We ran HSE on a neutral Pd-on-Ge antisite (next to 2 Ge, 2 Pd and 4 Pt) in Pt7PdGe3Si5 (Pm) (32-atom cell, from the pure elements) (remark: doubtful: it includes the strain energy of another functional's geometry) and found that its formation energy is 0.01 eV.

When Lu_i× in WLuO4Cl (P-1, triclinic) (28-atom simulation cell, with respect to the elemental phases) is calculated with r²SCAN (remark: doubtful: it includes the strain energy of another functional's geometry), the formation energy is -1.58 eV.

When v_As× in Ba5As2 (P-1, triclinic) (28-atom cell, As-rich growth conditions) is calculated with GGA-PBEsol, the formation energy is 3.10 eV.

We ran GGA-PBEsol on v_Hf× (site 3 of 3) in In3Hf5 (Cmmm, orthorhombic) (32-atom cell, Hf-rich growth conditions) and found that its formation energy is 1.90 eV.

When Zn_Pd× in ZnPd2Sr (C2/m, monoclinic) (36-atom simulation cell, with respect to the elemental phases) is calculated with r2SCAN+SOC (remark: doubtful: it includes the strain energy of another functional's geometry), the formation energy is 0.81 eV.

We ran optB86b-vdW on Sn_i× in Sn2Zn2Sr3 (Immm, orthorhombic) (35-atom simulation cell, with respect to the elemental phases) (remark: doubtful: it includes the strain energy of another functional's geometry) and found that its formation energy is 0.19 eV.

We ran r2SCAN+SOC on C_i× in Pd3Rh (Pm-3m, cubic) (32-atom cell, Pd-rich growth conditions) (remark: doubtful) and found that its formation energy is 0.44 eV.

When v_Cu× in MnCu3LiSe4 (P-43m, cubic) (36-atom simulation cell, with respect to the elemental phases) is calculated with r²SCAN, the formation energy is 0.99 eV.

When v_As× (site 3 of 5) in AlGa5PAs5 (Cm, monoclinic) (36-atom simulation cell, with respect to the elemental phases) is calculated with PET-OMAD-S (machine-learned potential), the formation energy is 2.92 eV.

We ran SCAN+rVV10 on Pd_i× in PdHfSi (Pnma, orthorhombic) (24-atom simulation cell, with respect to the elemental phases) (remark: doubtful: it includes the strain energy of another functional's geometry) and found that its formation energy is 3.69 eV.

We ran WC on Hf_i× in ordered Sc7Hf0.5Ti0.5 (Amm2, orthorhombic) (32-atom simulation cell, with respect to the elemental phases) (remark: doubtful: it includes the strain energy of another functional's geometry) and found that its formation energy is 1.38 eV.

When Cd_i× in Cd8SSeTe6 (R3m, rhombohedral) (48-atom simulation cell, with respect to the elemental phases) is calculated with PBEsol+D3(BJ) (remark: doubtful: it includes the strain energy of another functional's geometry), the formation energy is 1.38 eV.

When H_i× in PtTl2Cl5Br (I4mm, tetragonal) (36-atom simulation cell, with respect to the elemental phases) is calculated with r²SCAN, the formation energy is 0.59 eV.

We ran GGA-PBEsol on a neutral Nb vacancy in Ta2NbN3 (P63/mmc) (48-atom cell, from the pure elements) and found that its formation energy is 3.24 eV.

When v_O× (site 1 of 2) in TiCr2NiO6 (R3, rhombohedral) (40-atom simulation cell, with respect to the elemental phases) is calculated with GGA-PBEsol, the formation energy is 4.95 eV.

When v_Co× in Co2Sc2Si (P-1, triclinic) (30-atom simulation cell, with respect to the elemental phases) is calculated with r²SCAN, the formation energy is 1.25 eV.